Simulation summary

* Fe1 Lu4 Mg3 [P4/mmm, tetragonal]: PBEsol stiffness matrix element C33 67.77 GPa, stiffness matrix element C44 42.94 GPa, isotropic Poisson ratio (VRH) 0.262, polycrystalline longitudinal sound velocity 3.572 km/s, transverse sound velocity v<sub>t</sub> of the polycrystalline aggregate 2.029 km/s, Debye temperature derived from elastic moduli 236.7 K
* Br1 Mg1 O6 Tl1 [P312, trigonal]: PBEsol stiffness matrix element C33 170.0 GPa, stiffness matrix element C44 28.26 GPa, isotropic Poisson ratio (VRH) 0.336, polycrystalline longitudinal sound velocity 5.253 km/s, transverse sound velocity v<sub>t</sub> of the polycrystalline aggregate 2.612 km/s, Debye temperature derived from elastic moduli 385.4 K
* Ti2HfIr2CoAl2 [P-4m2]: PBEsol stiffness matrix element C33 195.3 GPa, stiffness matrix element C44 109.9 GPa, isotropic Poisson ratio (VRH) 0.350, polycrystalline longitudinal sound velocity 4.990 km/s, transverse sound velocity v<sub>t</sub> of the polycrystalline aggregate 2.396 km/s, Debye temperature derived from elastic moduli 328.1 K
* Br4 Cu1 In1 [I-4, tetragonal]: r²SCAN stiffness matrix element C33 19.89 GPa, stiffness matrix element C44 10.27 GPa, isotropic Poisson ratio (VRH) 0.243, polycrystalline longitudinal sound velocity 2.048 km/s, transverse sound velocity v<sub>t</sub> of the polycrystalline aggregate 1.194 km/s, Debye temperature derived from elastic moduli 124.6 K
* Hg2 Si1 Te4 [I-42m, tetragonal]: PBEsol stiffness matrix element C33 33.17 GPa, stiffness matrix element C44 19.62 GPa, isotropic Poisson ratio (VRH) 0.289, polycrystalline longitudinal sound velocity 2.517 km/s, transverse sound velocity v<sub>t</sub> of the polycrystalline aggregate 1.371 km/s, Debye temperature derived from elastic moduli 141.8 K
* Ge2 Os2 Sc1 [I4/mmm, tetragonal]: PBEsol stiffness matrix element C33 254.0 GPa, stiffness matrix element C44 43.89 GPa, isotropic Poisson ratio (VRH) 0.371, polycrystalline longitudinal sound velocity 4.581 km/s, transverse sound velocity v<sub>t</sub> of the polycrystalline aggregate 2.072 km/s, Debye temperature derived from elastic moduli 271.8 K
* Au1 Cu1 Ni2 Sn4 [P-3m1, trigonal]: PBEsol stiffness matrix element C33 183.0 GPa, stiffness matrix element C44 65.19 GPa, isotropic Poisson ratio (VRH) 0.325, polycrystalline longitudinal sound velocity 4.217 km/s, transverse sound velocity v<sub>t</sub> of the polycrystalline aggregate 2.148 km/s, Debye temperature derived from elastic moduli 271.9 K
* Bi1 S3 Y4 [I4/mmm, tetragonal]: HSEsol stiffness matrix element C33 235.0 GPa, stiffness matrix element C44 27.14 GPa, isotropic Poisson ratio (VRH) 0.282, polycrystalline longitudinal sound velocity 5.017 km/s, transverse sound velocity v<sub>t</sub> of the polycrystalline aggregate 2.766 km/s, Debye temperature derived from elastic moduli 322.4 K
* C2 Ru1 Sc1 [P4/nmm, tetragonal]: HSE06 stiffness matrix element C33 365.6 GPa, stiffness matrix element C44 54.33 GPa, isotropic Poisson ratio (VRH) 0.390, polycrystalline longitudinal sound velocity 6.830 km/s, transverse sound velocity v<sub>t</sub> of the polycrystalline aggregate 2.898 km/s, Debye temperature derived from elastic moduli 431.9 K
* BiGa2FeO6 [R3]: PBEsol (remark: not the ground state) stiffness matrix element C33 226.2 GPa, stiffness matrix element C44 57.63 GPa, maximum site-projected spin moment 3.873 Bohr magnetons, isotropic Poisson ratio (VRH) 0.327, polycrystalline longitudinal sound velocity 5.766 km/s, transverse sound velocity v<sub>t</sub> of the polycrystalline aggregate 2.925 km/s
* K2ThF6 [P-62m]: PBEsol stiffness matrix element C33 130.7 GPa, stiffness matrix element C44 15.05 GPa, isotropic Poisson ratio (VRH) 0.311, polycrystalline longitudinal sound velocity 3.842 km/s, transverse sound velocity v<sub>t</sub> of the polycrystalline aggregate 2.010 km/s, Debye temperature derived from elastic moduli 267.3 K
* C3 P1 Ta4 [R-3m, rhombohedral], using the Zr<sub>4</sub>C<sub>3</sub>P cell parameters: r²SCAN stiffness matrix element C33 280.3 GPa, stiffness matrix element C44 60.34 GPa, isotropic Poisson ratio (VRH) 0.259, polycrystalline longitudinal sound velocity 4.535 km/s, transverse sound velocity v<sub>t</sub> of the polycrystalline aggregate 2.586 km/s, Debye temperature derived from elastic moduli 352.0 K
* N3 Ta1 V2 [R32, rhombohedral]: HSE06 stiffness matrix element C33 979.9 GPa, stiffness matrix element C44 274.6 GPa, isotropic Poisson ratio (VRH) 0.207, polycrystalline longitudinal sound velocity 8.632 km/s, transverse sound velocity v<sub>t</sub> of the polycrystalline aggregate 5.248 km/s, Debye temperature derived from elastic moduli 824.7 K
* Ag2 Mg1 Sc4 Zn1 [R-3m, rhombohedral]: HSE06 stiffness matrix element C33 151.4 GPa, stiffness matrix element C44 31.93 GPa, isotropic Poisson ratio (VRH) 0.275, polycrystalline longitudinal sound velocity 5.043 km/s, transverse sound velocity v<sub>t</sub> of the polycrystalline aggregate 2.810 km/s, Debye temperature derived from elastic moduli 340.2 K
* Mo1 P2 Re1 [P6<sub>3</sub>/mmc, hexagonal]: PBEsol stiffness matrix element C33 512.2 GPa, stiffness matrix element C44 201.8 GPa, isotropic Poisson ratio (VRH) 0.276, polycrystalline longitudinal sound velocity 6.511 km/s, transverse sound velocity v<sub>t</sub> of the polycrystalline aggregate 3.622 km/s, Debye temperature derived from elastic moduli 498.1 K
* Bi2 Ga1 In1 [P-4m2, tetragonal]: LDA stiffness matrix element C33 60.64 GPa, stiffness matrix element C44 24.61 GPa, isotropic Poisson ratio (VRH) 0.306, polycrystalline longitudinal sound velocity 3.020 km/s, transverse sound velocity v<sub>t</sub> of the polycrystalline aggregate 1.597 km/s, Debye temperature derived from elastic moduli 164.8 K
* Nb3 S4 Se4 Ti1 [P3m1, trigonal]: r2SCAN+D3(BJ) stiffness matrix element C33 49.43 GPa, stiffness matrix element C44 8.71 GPa, isotropic Poisson ratio (VRH) 0.274
* Al4 In1 Rh1 Sc1 [P4/mmm, tetragonal]: HSE06 stiffness matrix element C33 196.2 GPa, stiffness matrix element C44 56.42 GPa, isotropic Poisson ratio (VRH) 0.253, polycrystalline longitudinal sound velocity 6.136 km/s, transverse sound velocity v<sub>t</sub> of the polycrystalline aggregate 3.527 km/s, Debye temperature derived from elastic moduli 447.2 K
* Bi1 Li3 O4 [I-42m, tetragonal]: PBEsol stiffness matrix element C33 74.06 GPa, stiffness matrix element C44 43.65 GPa, isotropic Poisson ratio (VRH) 0.321
* Cu1 Ta2 W2 [I4/mmm, tetragonal]: HSE06 stiffness matrix element C33 287.2 GPa, stiffness matrix element C44 97.58 GPa, isotropic Poisson ratio (VRH) 0.351, polycrystalline longitudinal sound velocity 4.574 km/s, transverse sound velocity v<sub>t</sub> of the polycrystalline aggregate 2.190 km/s, Debye temperature derived from elastic moduli 291.0 K
* Al3 Cu1 Sc2 [P3m1, trigonal]: HSE06 stiffness matrix element C33 105.6 GPa, stiffness matrix element C44 76.17 GPa, isotropic Poisson ratio (VRH) 0.208, polycrystalline longitudinal sound velocity 6.769 km/s, transverse sound velocity v<sub>t</sub> of the polycrystalline aggregate 4.109 km/s, Debye temperature derived from elastic moduli 515.6 K
* Ca2TaPt4Si3 [P-4m2]: HSE06 stiffness matrix element C33 237.6 GPa, stiffness matrix element C44 62.15 GPa, isotropic Poisson ratio (VRH) 0.375, polycrystalline longitudinal sound velocity 4.370 km/s, transverse sound velocity v<sub>t</sub> of the polycrystalline aggregate 1.952 km/s, Debye temperature derived from elastic moduli 250.8 K
* Au3 Mo1 [R-3m, rhombohedral]: PBEsol stiffness matrix element C33 280.4 GPa, stiffness matrix element C44 39.21 GPa, isotropic Poisson ratio (VRH) 0.427, polycrystalline longitudinal sound velocity 3.720 km/s, transverse sound velocity v<sub>t</sub> of the polycrystalline aggregate 1.329 km/s, Debye temperature derived from elastic moduli 176.6 K
* Ba1 Te3 Ti1 [P3m1, trigonal]: PBEsol stiffness matrix element C33 55.64 GPa, stiffness matrix element C44 20.66 GPa, isotropic Poisson ratio (VRH) 0.334, polycrystalline longitudinal sound velocity 3.294 km/s, transverse sound velocity v<sub>t</sub> of the polycrystalline aggregate 1.645 km/s, Debye temperature derived from elastic moduli 172.4 K